DFT results

- Ag3Pd [Pm-3m]: RPBE (remark: doubtful) average DOS within approximately ±0.2 eV of the Fermi level 0.263 states/eV per atom
- Co3Ag [Pmmn]: PBEsol average DOS within approximately ±0.2 eV of the Fermi level 1.078 states/eV per atom, spin polarization near the Fermi level -73.21 %, maximum local spin moment 1.817 Bohr magnetons
- TiGeSi [F222], (110) surface, 4.3 Å film: RPBE (remark: doubtful) average DOS within approximately ±0.2 eV of the Fermi level 0.450 states/eV per atom
- TiMoN2 [P-3m1]: PBEsol average DOS within approximately ±0.2 eV of the Fermi level 0.270 states/eV per atom, Fermi velocity averaged over the Fermi surface 3.698 10⁵ m/s, G_Hill 229.7 GPa, Hill-averaged Young's modulus 561.1 GPa, elastic constant C11 562.0 GPa, elastic constant C12 196.8 GPa
- Al6CuRu2 [No. 12]: WC average DOS within approximately ±0.2 eV of the Fermi level 0.210 states/eV per atom
- B1 SnC, (001) surface, t_film = 4.7 Å: PBE (remark: doubtful) average DOS within approximately ±0.2 eV of the Fermi level 0.655 states/eV per atom
- Heusler Co2MnGa [Fm-3m]: PBE average DOS within approximately ±0.2 eV of the Fermi level 0.636 states/eV per atom, Fermi velocity averaged over the Fermi surface 1.881 10⁵ m/s, maximum local spin moment 2.694 Bohr magnetons [observed: ordered moment 3 μB (L21, for Mn)]
- ZrTiSi2 [Pmn21], (100) surface, 5.6 Å film: LDA average DOS within approximately ±0.2 eV of the Fermi level 0.564 states/eV per atom
- HfSnS4 [C2/m]: LDA average DOS within approximately ±0.2 eV of the Fermi level 0.102 states/eV per atom
- Co2PBr [No. 187]: PBEsol (remark: doubtful) average DOS within approximately ±0.2 eV of the Fermi level 0.483 states/eV per atom
- NiPtFe2 [No. 47], (110) surface, t_film = 4.2 Å: PBEsol average DOS within approximately ±0.2 eV of the Fermi level 1.180 states/eV per atom, spin polarization near the Fermi level -63.18 %, maximum local spin moment 2.942 Bohr magnetons
- Ce2NAs [No. 166], (11-20) surface, t_film = 3.8 Å: r²SCAN (remark: doubtful) average DOS within approximately ±0.2 eV of the Fermi level 4.098 states/eV per atom
- BeFeNi2 [P4/mmm]: PBE average DOS within approximately ±0.2 eV of the Fermi level 0.518 states/eV per atom, Fermi velocity averaged over the Fermi surface 4.294 10⁵ m/s, spin polarization near the Fermi level -21.45 %, maximum local spin moment 2.677 Bohr magnetons
- marcasite-type CuSe2: PBE+D3(BJ) average DOS within approximately ±0.2 eV of the Fermi level 0.485 states/eV per atom
- Fe [No. 225], (110) surface, t_film = 3.6 Å: PBEsol (remark: doubtful) average DOS within approximately ±0.2 eV of the Fermi level 2.286 states/eV per atom
- δ-TiH2 [No. 225], (111) surface, t_film = 12.8 Å: PBEsol average DOS within approximately ±0.2 eV of the Fermi level 0.711 states/eV per atom
- Hf2TiCN2 [P3m1]: rev-vdW-DF2 average DOS within approximately ±0.2 eV of the Fermi level 0.300 states/eV per atom
- delta-WN [No. 187], (11-20) surface, t_film = 8.6 Å: SCAN average DOS within approximately ±0.2 eV of the Fermi level 0.499 states/eV per atom
- gamma-TiCu [P4/nmm], (001) surface, 17.5 Å film: WC average DOS within approximately ±0.2 eV of the Fermi level 0.944 states/eV per atom
- NbTiN2 [No. 187]: PBEsol average DOS within approximately ±0.2 eV of the Fermi level 0.607 states/eV per atom, Fermi velocity averaged over the Fermi surface 2.456 10⁵ m/s, G_Hill 188.3 GPa, Hill-averaged Young's modulus 468.1 GPa, elastic constant C11 557.5 GPa, elastic constant C12 187.2 GPa
- Sn2MoS6 [No. 12], sheet, 1L: rev-vdW-DF2 average DOS within approximately ±0.2 eV of the Fermi level 0.463 states/eV per atom, spin polarization near the Fermi level 52.69 %, maximum local spin moment 0.632 Bohr magnetons
- NiSiAs [No. 216], (110) surface, t_film = 5.9 Å: revPBE average DOS within approximately ±0.2 eV of the Fermi level 0.403 states/eV per atom
- NiFe2Ru [No. 123], (110) surface, t_film = 6.3 Å: PBEsol average DOS within approximately ±0.2 eV of the Fermi level 1.571 states/eV per atom, spin polarization near the Fermi level -11.08 %, maximum local spin moment 2.632 Bohr magnetons
- HfTiSi4 [Amm2], (010) surface, 5.4 Å film: PBEsol average DOS within approximately ±0.2 eV of the Fermi level 0.787 states/eV per atom
- rock-salt ScSb, (001) surface, t_film = 17.6 Å: PBE average DOS within approximately ±0.2 eV of the Fermi level 0.181 states/eV per atom
- Ni2PAs [No. 187], (11-20) surface, t_film = 7.0 Å: MS2 average DOS within approximately ±0.2 eV of the Fermi level 0.396 states/eV per atom
- Cu [Fm-3m], (110) surface, 8.8 Å film: PBEsol (remark: doubtful) average DOS within approximately ±0.2 eV of the Fermi level 0.316 states/eV per atom
- EuGe2-type CaSi2 [No. 164], (11-20) surface, t_film = 15.5 Å: r²SCAN average DOS within approximately ±0.2 eV of the Fermi level 0.196 states/eV per atom
- rock-salt BiY, (001) surface, t_film = 6.3 Å: PBE (remark: doubtful) average DOS within approximately ±0.2 eV of the Fermi level 0.116 states/eV per atom
- TaSi2 [No. 70], (001) surface, t_film = 8.7 Å: PBEsol average DOS within approximately ±0.2 eV of the Fermi level 0.760 states/eV per atom
- CoCu2 [I4/mmm], (001) surface, 22.5 Å film: PBE average DOS within approximately ±0.2 eV of the Fermi level 0.848 states/eV per atom, spin polarization near the Fermi level -61.45 %, maximum local spin moment 1.674 Bohr magnetons
- 1T-CoTe2, sheet, 3-layer-thick film: r²SCAN average DOS within approximately ±0.2 eV of the Fermi level 0.489 states/eV per atom